Task: estimate the r2SCAN+rVV10 result for stannite-type Cu₂CdSnSe₄.
Answer: bulk modulus K 64 GPa

Task: estimate the r2SCAN result for LaV3O9 (space group P21/m).
Answer: bulk modulus K 74 GPa

Q: What does r2SCAN give for ordered Cd₀.₂₅Zn₀.₇₅Se (space group P4̄3m, #215)?
A: The bulk modulus K is 61 GPa.

Task: estimate the r2SCAN result for Mg3Au2Hg (space group P4/mmm).
Answer: bulk modulus K 76 GPa

Task: estimate the r2SCAN+rVV10 result for AgAlSeS (space group Cc).
Answer: bulk modulus K 64 GPa

Q: What does r2SCAN give for MgAlO(BO₃) (space group Pnma, #62)?
A: The bulk modulus K is 170 GPa.

Q: What does r2SCAN give for ScZrTi₂As₂ (space group I4mm, #107)?
A: The bulk modulus K is 127 GPa.

Task: estimate the LDA result for Pt₂Te₃ (space group R3̄m, #166).
Answer: bulk modulus K 79 GPa

Q: What does r2SCAN+rVV10 give for La₄Ge₂I₃ (space group P3̄m1, #164)?
A: The bulk modulus K is 31 GPa.

Task: estimate the r2SCAN+rVV10 result for Y₂Ga (space group Pnma, #62).
Answer: bulk modulus K 57 GPa

Task: estimate the r2SCAN result for Hg₃BeTe₄ (space group I4̄2m, #121).
Answer: bulk modulus K 44 GPa

Task: estimate the r2SCAN+U result for GaNbI₈ (space group C2/m, #12).
Answer: bulk modulus K 6 GPa